Calculations on monoclinic Pd5NiGe4 [Pm] (+0.75% [100] uniaxial strain) with HSE12s yield a calculated E_gap of 0.00 eV.
With DFT-PBEsol, we obtain for monoclinic TaSe2 (tantalum(IV) selenide) [P2_1/c] a mean density of states in a window of roughly ±0.4 eV centred on E_F of 0.551 states/eV per atom.
Calculations on kesterite Cu2ZnGeS4 [I-4] (-1% uniaxial strain along [110]) with PET-OMat-S (machine-learned potential) yield a V/N of 19.0 Å^3/atom.
Calculations on SrNi2P2 [I4/mmm] (+2.4% biaxial strain in the (110) plane, other dimensions held) with DFT-r2SCAN yield a mean distance to the closest neighbouring atom of 2.449 Å, a minimum first-shell distance around P of 2.244 Å and a first-shell P bond distance (max.) of 2.244 Å.